First-principles data

[r²SCAN] Ni at the coincidence interface of Mo(110) with bcc Ta(110), one solute atom per 0.63 nm², matched at 9:8 surface cells, rotated by 19.5°, Ta strained by 1.1% and 1.1% (remark: this method missed its lab check; an idealized interface, with no sites tried inside the Ta; an atom of the conductor has entered the other material): Rice-Wang change in the work of separation per solute atom (negative if embrittling) (solute on the Mo fracture surface) = -0.37 eV, change in the work of separation per area (solute on the Mo fracture surface) = -0.09 J/m²
[DD-PBE0 on HSE06 geometries] zincblende Si₀.₅Ge₀.₅ (F4̄3m, no. 216), interstitial manganese atom, an ordered alloy, charge +2, spin 5/2, about Td symmetry, nucleus: Si with 4 Ge at 2.40 to 2.47 Å and 1 Mn at 2.51 Å, 2.51 Å from the atom with the most spin, mean of 4 alike: net spin on the atom (in its Voronoi cell) = 0.061 electrons
[ωB97M-V//ωB97X-D3(BJ)] gas-phase dissociation Sb(OH)(OiPr)2⁺ → Sb(OiPr)2⁺ + OH (remark: not checked against measurements): dissociation energy at 0 K = 1.62 eV
[PBEsol on HSE06 geometries] hexagonal gallium mononitride, defect pair of arsenic incorporated on the nitrogen sublattice and zinc incorporated on the gallium sublattice, charge 0, spin 1/2, about Cs symmetry, nucleus: As with 3 Ga at 2.28 to 2.29 Å and 1 Zn at 2.37 Å, part of the defect and with the most spin (remark: the isotropic part lacks core polarization; in a test radical the isotropic part was over 25% off the all-electron value): isotropic ⁷⁵As hyperfine coupling a = 86.6 MHz, axial ⁷⁵As hyperfine coupling b (A∥ = a + 2b) = 160 MHz
[HSE06] monoclinic zirconium(IV) oxide, defect pair of lanthanum incorporated on the zirconium sublattice and yttrium incorporated on the zirconium sublattice, charge -1, spin 1/2, about C1 symmetry, nucleus: La with 7 O at 2.26 to 2.45 Å, part of the defect, 2.31 Å from the atom with the most spin (remark: this charge is never the stable one; the isotropic part lacks core polarization): isotropic ¹³⁹La hyperfine coupling a = 163 MHz, axial ¹³⁹La hyperfine coupling b (A∥ = a + 2b) = 50.1 MHz
[RPBE//rev-vdW-DF2] SiH₄ on Mo(321) with 10.8 preadsorbed F atoms per nm², slab cell with a surface area of 1.11 nm² (remark: the same calculation in rev-vdW-DF2 missed its lab check on clean surfaces; the layer rearranges into a higher form than its reference, and a lower one may exist; an adsorbed state may be short-lived; it may split as it lands): adsorption energy (negative if bound) = 0.15 eV
[r²SCAN] Nb₄N₃ (I4/mmm, no. 139), V_Nb–F complex, energetically most favorable Nb site, F adjacent to 5 Nb and 12 N: shortest F-Nb distance = 2.40 Å, shortest F-N distance = 3.02 Å, distance of F from the nearest ideal Nb site (a vacated one) = 2.06 Å
[HSE06+D3(BJ)//r2SCAN+rVV10] a 6-atom Mg cluster on monolayer 1T-PtSe2, lowest form found, unreacted with the surface (remark: the same calculation in r2SCAN+rVV10 missed its lab check; a larger cell may hold a lower, longer shape; rests on an intact structure that is metastable against reacting with the surface): binding energy per atom against isolated adatoms (positive if bound) = 0.37 eV, binding energy per atom against free atoms (positive if bound) = 1.27 eV, energy to split into adsorbed clusters of 4 and 2 atoms = 0.92 eV
[RPBE//r2SCAN+rVV10] 3C-SiC(001)-2×1:H, neutral N atom on Si's site, in-plane supercell area 1.52 nm² (remark: r2SCAN+rVV10 missed its lab check; the dopant has lost some of that site's bonds): segregation energy from the ninth atomic layer to the top atomic layer, with that site's H gone to the gas as ½ H2 (negative if favourable) = -3.85 eV
[transition-state theory on HSE06//r2SCAN+rVV10 with r2SCAN+rVV10's prefactor] individual magnesium adatom on the surface of monolayer 1T-SnS₂ (remark: the same calculation in r2SCAN+rVV10 missed its lab check on barriers): rate per path of hopping in the easiest direction (25 °C) = 0.63 s⁻¹, rate per path of hopping in the easiest direction (100 °C) = 270 s⁻¹, rate per path of hopping in the easiest direction (250 °C) = 260000 s⁻¹, rate per path of hopping in the easiest direction (400 °C) = 1.2e+07 s⁻¹
[r²SCAN] amorphous In-Zn mixed oxide with a molar In-to-Zn ratio of 5:1, O atom (bonded to 3 In and 1 Zn; to 2 In and 1 Zn without the defect; 3.94 Å from the defect) at interstitial H (charge -1; as H on metal; nearest metals In at 1.9 Å, In at 2.0 Å, In at 2.9 Å, Zn at 3.1 Å and Zn at 3.4 Å) (remark: such values missed their lab check; a learned potential made the glass; usually not the lowest form at this charge): quadrupole coupling C_Q of ¹⁷O = 0.98 MHz, field-gradient asymmetry η = 0.80
[LAK on r2SCAN geometries] ZnTe (F-43m) with As on 3.12% of the Te sites (5.6×10²⁰ cm⁻³), periodic array of neutral dopants, at the undoped r2SCAN+rVV10 lattice, no spin-orbit coupling (remark: not checked against measurements): Fermi level below the valence band edge (undoped host with as many holes in rigid bands) = 0.161 eV, density of states at the Fermi level (undoped host with as many holes in rigid bands) = 5.2e+21 per eV per cm³
[RPBE//rev-vdW-DF2] reaction Ru(chd)(CO)3* → Ru(chd)(CO)2* + CO* on Ru(10-15) precovered with 5.9 CO per nm², 1.69 nm² cell, chd: 1,3-cyclohexadiene: activation barrier from the adsorbed reactant = 0.16 eV
[HSE06 (partly with r2SCAN force constants) + T-matrix and Boltzmann transport] sapphire (aluminum(III) oxide), interstitial iron atom, neutral charge state, spin moment 2 μ_B, defect density 1×10²⁰ cm⁻³ (remark: the same calculation in r2SCAN missed its lab check; leaves out scattering by the defect's spin or reorientation): mean phonon-defect scattering rate from the force-constant change alone (2 THz) = 3.8 ns⁻¹, mean phonon-defect scattering rate from the force-constant change alone (3 THz) = 26 ns⁻¹, mean phonon-defect scattering rate from the force-constant change alone (4 THz) = 150 ns⁻¹, mean phonon-defect scattering rate from the force-constant change alone (6 THz) = 200 ns⁻¹, mean phonon-defect scattering rate from the force-constant change alone (8 THz) = 170 ns⁻¹, mean phonon-defect scattering rate from the force-constant change alone (12 THz) = 160 ns⁻¹
[r2SCAN+rVV10] bare bixbyite-type In₂O₃(111), ligand transfer O* + TaF5 → O-TaF4* + F*, which hands F to a top In atom (originally bonded to 5 O), 1.78 nm² slab cell (remark: not checked against measurements; a higher saddle may lie on the way; the barrier may be largely the molecule's release from another site; the ligand ends on another atom): activation barrier (from the adsorbed state) = 1.15 eV, transition-state energy (relative to the separated reactants) = -1.73 eV, reverse barrier = 0.58 eV, overall barrier (largest rise from any state to a later one) = 1.15 eV
[BEEF-vdW on rev-vdW-DF2 geometries] unmodified nickel (111), ordered monolayer of the phosphonic acid C11H26NO3P (R-PO(OH)2 → RPO3H* + ½ H2, R = 11-aminoundecyl), molecules packed at 3.21 per nm², 1 to a cell (remark: not checked against measurements): reaction energy per molecule (from the uncoated surface and the gas, negative if favourable) = -1.74 eV, work function of the uncoated surface = 5.28 eV
[RPBE ΔSCF on r2SCAN+rVV10 geometries] clean C54-TiSi₂(001), O atom (in C3CoO3; bonded to C) of reacted Co(CO)3(NO) (split into C3CoO3 (on Si and Ti), N (on Si and Ti) and O (on Si and Ti)), surface coverage 0.64 nm⁻² (remark: its lab check passed, but had no case like this; the thin slab distorts; the surface is metastable, as it has a lower form; other products may be lower): core-level O 1s binding energy (from the Fermi level, calibrated to one measured line) = 532.53 eV
[PBEsol on HSE06 geometries] o-hafnium(IV) oxide (Pca2₁, no. 29), defect pair of zirconium incorporated on the hafnium sublattice and interstitial oxygen, charge -1, spin 1/2, about C1 symmetry, nucleus: Hf with 8 O at 2.06 to 2.48 Å, 2.1 Å from the atom with the most spin (remark: this charge is never the stable one; the electron may be partly the host's own; the isotropic part lacks core polarization): isotropic ¹⁷⁷Hf hyperfine coupling a = -19.6 MHz, axial ¹⁷⁷Hf hyperfine coupling b (A∥ = a + 2b) = 0.99 MHz
[PBEsol ΔSCF on r2SCAN+rVV10 geometries] Ta(110) (clean surface), Ga atom (in C2H6Ga; bonded to 2 C, and to 4 Ta of the surface) of the adsorbed product of the step GaMe3 → GaMe2* + Me*, surface coverage 0.81 nm⁻² (remark: not checked against measurements; the product may have lower forms): core-level Ga 2p3/2 binding-energy shift (relative to Ga bonded to 3 C in gaseous GaMe3, after adding the adsorbate-free surface's work function) = -2.04 eV
[r2SCAN with half a core hole] amorphous InGaZnO_x (In/Ga/Zn molar ratio 1/2/1), O atom (of those within 4 Å) whose 1s level changes most at an O vacancy (charge +2) (remark: such values missed their lab check; a learned potential made the glass; some sites aren't minima in HSE06; some sites include a lasting rearrangement of the glass): shift of the centroid of the O K-edge absorption (relative to the same atom without the defect, mean over the 3 sites where it's bonded to 3 Ga) = -0.10 eV, shift of the centroid of the O K-edge absorption (relative to the same atom without the defect, mean over the 3 sites where it's bonded to 2 In and 1 Ga) = 0.06 eV, shift of the centroid of the O K-edge absorption (relative to the same atom without the defect, mean over the 3 sites where it's bonded to 1 In and 2 Ga) = -0.28 eV, shift of the centroid of the O K-edge absorption (relative to the same atom without the defect, mean over the 4 sites where it's bonded to 1 In, 2 Ga and 1 Zn) = -0.35 eV
[collision-limit rate theory on PW6B95-D3(BJ)//ωB97X-D3(BJ)] vapor-phase ligand metathesis of HfH₃I with BH₃ giving HfH₄ and BH₂I (remark: not checked against measurements; no saddle was found, and the real rate may be far lower; the pair may be trapped as a complex): log10 of an upper bound on the rate constant in cm³ molecule⁻¹ s⁻¹ (100 °C, high-pressure limit) = -27.8, log10 of an upper bound on the rate constant in cm³ molecule⁻¹ s⁻¹ (200 °C, high-pressure limit) = -23.9, log10 of an upper bound on the rate constant in cm³ molecule⁻¹ s⁻¹ (300 °C, high-pressure limit) = -21.4, log10 of an upper bound on the rate constant in cm³ molecule⁻¹ s⁻¹ (400 °C, high-pressure limit) = -19.6
[r2SCAN-D4//ωB97X-D3(BJ)] gaseous BMe2(Me-amd), name: (N,N'-dimethylacetamidinato)dimethylborane (remark: not checked against measurements; the ion is at best metastable): anion vertical detachment energy = 0.54 eV
[DD-RSH-CAM] ordered ZnSe₀.₂₅S₀.₇₅ (P4̄3m, no. 215), interstitial chromium atom, alloy with an ordered atomic arrangement (remark: a lower state may be missing; this method missed its lab check on levels): zero phonon line (electron capture at charge +2) = 1.91 eV, relaxation energy (electron capture at charge +2) = 0.43 eV, emission peak if radiative (electron capture at charge +2) = 1.48 eV, emission width at 300 K (electron capture at charge +2) = 0.37 eV
[HSE06 ΔSCF on r2SCAN geometries] Ga₂O₃ with an amorphous structure, Ga atom (with a share of the trapped electrons; neighbours O at 1.89, 1.91 and 2.00 Å; nearest metal Ga at 2.54 Å; 1.4 Å from the defect) at an O vacancy (charge 0; the missing O was bonded to 3 Ga; nearest metals Ga at 1.4 Å, Ga at 1.7 Å, Ga at 2.3 Å, Ga at 3.0 Å and Ga at 3.6 Å) (remark: not checked against measurements; a learned potential made the glass): core-level Ga 2p binding-energy shift (relative to its element's mean in the defect-free film) = -0.54 eV